- Li<sub>3</sub>AuB<sub>4</sub>C<sub>4</sub> (space group #10): DFT (PBE) mean distance d<sub>avg</sub> of the 18 nearest atoms from the Au site 2.781 Å